wurtzite GaAs (space group P63mc), neutral As vacancy, 36-atom cell
functional: GGA-PBEsol
mean radial displacement of the defect's first coordination shell (positive outward): -0.197 Å
max. displacement of host atoms: 0.379 Å

trigonal ordered ZnS₀.₅Se₀.₅ (space group P3m1, #156), neutral zinc vacancy (next to 3 S and 1 Se), 36-atom simulation cell
functional: PBE+D3(BJ)
remark: doubtful: the moment doesn't fit the electron count, so bands are partly filled on this k-mesh
net spin magnetisation per cell: 0.558 μB
largest atomic spin magnetic moment: 0.068 μB